Calculated properties

A Hg_Al center in corundum (aluminum oxide) (charge +1, spin 1, about C3 symmetry, nucleus: O with 4 Al at 1.86 to 1.98 Å, 4.74 Å from the atom with the most spin, mean of 3 alike) was studied in PBEsol on HSE06 geometries, where its isotropic hyperfine parameter a for ¹⁷O equals -1.89 MHz, its ¹⁷O dipolar hyperfine coupling T (A∥ = a_iso + 2T) equals -2.76 MHz, its oxygen-17 quadrupole coupling constant (QCC) equals 1.92 MHz and its integrated spin magnetization in the atom's Voronoi volume equals 0.033 electrons.